Calculated properties

AlB2-type YB₂
functional: r2SCAN meta-GGA
lowest optical phonon frequency at Γ (imaginary shown as negative): 351.8 cm^-1

Bi₂S₃ (bismuth sulfide), 2D form
functional: DFT-LDA
lowest optical phonon frequency at Γ (imaginary shown as negative): 34.84 cm^-1

cubic RbSnBr₃ (rubidium tin bromide) [Pm3̄m, No. 221]
functional: DFT (PBE)
lowest optical phonon frequency at Γ (imaginary shown as negative): -29.13 cm^-1

tetragonal ordered Cd₀.₅Zn₀.₅S [P4̄m2, No. 115], -1% strain applied along the [110] axis
functional: DFT-LDA
lowest optical phonon frequency at Γ (imaginary shown as negative): 64.62 cm^-1
mean high-frequency relative permittivity: 6.368
isotropically averaged refractive index n(λ → ∞): 2.524

wurtzite BN
functional: SevenNet-l3i5 (machine-learned potential)
lowest optical phonon frequency at Γ (imaginary shown as negative): 429.4 cm^-1

orthorhombic ordered WGe₀.₆Si₁.₄ [Fmm2, No. 42]
functional: MACE-MPA-0 (machine-learned potential)
lowest optical phonon frequency at Γ (imaginary shown as negative): 91.10 cm^-1

rhombohedral intermetallic Fe₂IrNi₂ [R3̄m, No. 166]
functional: MACE-MPA-0 (machine-learned potential)
remark: not the ground state
lowest optical phonon frequency at Γ (imaginary shown as negative): 50.91 cm^-1

trigonal ordered AuCl₀.₅Br₀.₅ [P3m1, No. 156]
functional: PET-OMat-S (machine-learned potential)
lowest optical phonon frequency at Γ (imaginary shown as negative): -79.63 cm^-1